| Formula | System | Functional | Remark | Result |
|---|---|---|---|---|
| the aqueous cleavage of the Si-O bond of Si(OSiH3)(OH)2-OSiH3 (a cluster model of SiO2) by water (helped by HF) | 3 further explicit waters, etchant at 1 mol/L, associative path | PBE0-D3(BJ)/SMD//B3LYP-D4 | this method missed its lab check | Gibbs energy of the product complex relative to the separated reactants (25 °C) 33.5 kJ/mol |
| W (110), bare | reaction Ta(NMe2)5 → Ta(NMe2)4* + NMe2* (Ta(NMe2)5 = pentakis(dimethylamido)tantalum) at a full inhibitor layer of acetylacetone (enol) (bound by Hacac → C5H7O2* + ½ H2; 2.7 per nm²), less one molecule per cell,, 1.48 nm² cell, gas at 10 Pa | transition-state theory on rev-vdW-DF2//r2SCAN+rVV10 | not checked against measurements; a product has no bond to the surface, and might desorb; with estimated vibrations | log10 of the reverse rate constant in s⁻¹ (250 °C) -0.5 |
| organosilicate glass (SiCOH) with CH3/Si = 2/3 (Si27C18O45H54 model) | reaction Si-CH3 + CH3OH → Si-OCH3 + CH4 of one molecule with one Si-CH3 bond, at one 1.84 Å bond picked for a low transition state and for a low product, with the attacked Si bonded to 3 O and 1 C, and the leaving C to 3 H and 1 Si at angles of 109°, 112° and 112° to the bond | r2SCAN+rVV10 | this method missed its lab check on reaction energies; the glass is a bond-switching model | reaction energy (from the free gas and the empty glass, with the by-product removed to the gas, negative if favourable) -1.42 eV |
| tetragonal (P42/nmc) ZrO2 with Nd on 6.25% of the cation sites and compensating vacancies on 1.56% of the O sites | clamped to the polar phase's (111) plane at 0% biaxial strain, in its own lowest orientation, one quasi-random Zr30Nd2O63 cell | r2SCAN+rVV10 | the tetragonal cell is distorted, and is tetragonal only on average | volume per cation site 34.19 Å³; mean in-plane stress (positive if tensile) 0.3 GPa |